DFT results

formula  space group  method  volume per atom [Å³ per atom]
BiInSe3  R3m  vdW-DF2  31.5